First-principles data

At the r2SCAN+DMFT on the frontier bands at 600 K, paramagnetic level, Ru2O5 (C2/c, No. 15) (bands: r2scan, kelvin: 600) shows a PM-phase bandgap Eg with the frontier bands treated in DMFT of 0.0 eV.
At the r2SCAN+DMFT on the frontier bands at 600 K with U = 4.5 eV and J = 0.57 eV, paramagnetic level, AlVO3 (P-1, No. 2) (u: 4.5, j: 0.57, bands: r2scan, kelvin: 600) shows a PM-phase bandgap Eg with the frontier bands treated in DMFT of 2.12 eV and a persistent local magnetic moment along one axis in the paramagnetic state (frontier-band DMFT) of 2 μ_B.
At the r2SCAN+DMFT on the frontier bands at 600 K, paramagnetic level, orthorhombic samarium nickel oxide (bands: r2scan, kelvin: 600) (remark: 4f levels left out; 4f moments left out) shows a PM-phase bandgap Eg with the frontier bands treated in DMFT of 0.0 eV and a persistent local magnetic moment along one axis in the paramagnetic state (frontier-band DMFT) of 0.4 μ_B.